Computed values

| compound | space group | experiment | method | remark | result |
|---|---|---|---|---|---|
| Cd2Zn2SeS3 | C2 | - | Stillinger-Weber (force field) | - | polycrystalline shear modulus in the Voigt-Reuss-Hill approximation 36.04 GPa; isotropic Young's modulus in the Voigt–Reuss–Hill (VRH) scheme 92.31 GPa; VRH Poisson's ratio 0.281; polycrystalline P-wave velocity 4.970 km s⁻¹; shear sound speed (polycrystalline) 2.744 km s⁻¹; Debye temperature derived from elastic moduli 320.0 K |
| InAl3PSb3 | R3m | - | PET-MAD-S 1.6 (machine-learned potential) | - | polycrystalline shear modulus in the Voigt-Reuss-Hill approximation 26.80 GPa; isotropic Young's modulus in the Voigt–Reuss–Hill (VRH) scheme 68.85 GPa; c11 94.95 GPa; c12 35.19 GPa; c13 29.04 GPa; c33 103.3 GPa |
| TaRuGe | P-6m2 | - | PET-MAD-S 1.6 (machine-learned potential) | - | polycrystalline shear modulus in the Voigt-Reuss-Hill approximation 50.07 GPa; isotropic Young's modulus in the Voigt–Reuss–Hill (VRH) scheme 138.4 GPa; c11 332.0 GPa; c12 248.9 GPa; c13 75.55 GPa; c33 330.4 GPa |
| Ag2CdSnSe2S2 | Pm | - | LDA | - | polycrystalline shear modulus in the Voigt-Reuss-Hill approximation 12.55 GPa; isotropic Young's modulus in the Voigt–Reuss–Hill (VRH) scheme 35.14 GPa; Γ-point frequency of the computational cell's topmost phonon branch 295.3 cm^-1; E_mix (ref. Ag2CdSnS4 and Ag2CdSnSe4, both Pm) 10.67 meV atom⁻¹; VRH Poisson's ratio 0.400; polycrystalline P-wave velocity 3.675 km s⁻¹ |
| PtNiAgAl3 | P4mm | - | MACE-MPA-0 (machine-learned potential) | doubtful: it relaxed to a cell whose proportions differ from the given one's by over 8% | polycrystalline shear modulus in the Voigt-Reuss-Hill approximation 37.84 GPa; isotropic Young's modulus in the Voigt–Reuss–Hill (VRH) scheme 103.0 GPa; c11 174.4 GPa; c12 103.5 GPa; c13 104.8 GPa; c33 148.1 GPa |
| W2Ni | Cmmm | - | MACE-MPA-0 (machine-learned potential) | - | polycrystalline shear modulus in the Voigt-Reuss-Hill approximation 69.10 GPa; isotropic Young's modulus in the Voigt–Reuss–Hill (VRH) scheme 191.6 GPa; VRH Poisson's ratio 0.386; polycrystalline P-wave velocity 4.743 km s⁻¹; shear sound speed (polycrystalline) 2.043 km s⁻¹; Debye temperature derived from elastic moduli 283.4 K |
| Ag2SnS2Te | Cmc2_1 | - | GGA-PBEsol | - | polycrystalline shear modulus in the Voigt-Reuss-Hill approximation 13.45 GPa; isotropic Young's modulus in the Voigt–Reuss–Hill (VRH) scheme 37.22 GPa; Γ-point frequency of the computational cell's topmost phonon branch 340.3 cm^-1; VRH Poisson's ratio 0.384; polycrystalline P-wave velocity 3.579 km s⁻¹; shear sound speed (polycrystalline) 1.556 km s⁻¹ |
| Cs2SrCdCl6 | Fm-3m | - | PET-OMAD-S (machine-learned potential) | - | polycrystalline shear modulus in the Voigt-Reuss-Hill approximation 11.76 GPa; isotropic Young's modulus in the Voigt–Reuss–Hill (VRH) scheme 30.91 GPa; c11 55.07 GPa; c12 13.96 GPa; c44 7.95 GPa; VRH Poisson's ratio 0.314 |
| Cu2GeSe3 (copper germanium selenide) | Cmc2_1 | Cu2GeSe3 (Imm2): transverse speed of sound 2.41 km/s (298 K, ultrasonic); Cu2GeSe3 (high-temperature cubic, F-43m): longitudinal speed of sound 4.02 km/s (polycrystal, ultrasonic) | PET-MAD-S 1.6 (machine-learned potential) | - | polycrystalline shear modulus in the Voigt-Reuss-Hill approximation 25.38 GPa; isotropic Young's modulus in the Voigt–Reuss–Hill (VRH) scheme 67.11 GPa; energy relative to the Imm2 phase 8.82 meV atom⁻¹; VRH Poisson's ratio 0.322; polycrystalline P-wave velocity 4.160 km s⁻¹; shear sound speed (polycrystalline) 2.131 km s⁻¹ |
| Ba3Bi2O8 | R-3m | - | MACE-MPA-0 (machine-learned potential) | - | polycrystalline shear modulus in the Voigt-Reuss-Hill approximation 14.29 GPa; isotropic Young's modulus in the Voigt–Reuss–Hill (VRH) scheme 39.50 GPa; c11 73.29 GPa; c12 32.49 GPa; c13 45.33 GPa; c33 138.8 GPa |
| CaAg3Zn2 | P6/mmm | - | PET-OMat-S (machine-learned potential) | - | polycrystalline shear modulus in the Voigt-Reuss-Hill approximation 26.08 GPa; isotropic Young's modulus in the Voigt–Reuss–Hill (VRH) scheme 68.81 GPa; c11 93.07 GPa; c12 42.03 GPa; c13 47.04 GPa; c33 116.3 GPa |
| SrCaN12 | F222 | - | SevenNet-l3i5 (machine-learned potential) | - | polycrystalline shear modulus in the Voigt-Reuss-Hill approximation 19.14 GPa; isotropic Young's modulus in the Voigt–Reuss–Hill (VRH) scheme 50.41 GPa; Γ-point frequency of the computational cell's topmost phonon branch 2212 cm^-1; E_mix (ref. SrN6 and CaN6, both Fddd) 1.050 meV atom⁻¹; VRH Poisson's ratio 0.317; polycrystalline P-wave velocity 5.452 km s⁻¹ |